Calculated properties

rev-vdW-DF2 run on SiCl4 adsorbed on Si-terminated IrSi(011) (axes b < a < c) precovered with 5.1 F per nm², 1.57 nm² cell finished: largest Cl-Si bond length inside the adsorbate = 2.05 Å
rev-vdW-DF2 run on Si2Cl6 adsorbed on Si-terminated PtSi(011) (axes b < a < c) precovered with 3.8 CH3 per nm², 1.58 nm² cell finished: largest Cl-Si bond length inside the adsorbate = 2.05 Å, adsorbate Si–Si bond length = 2.34 Å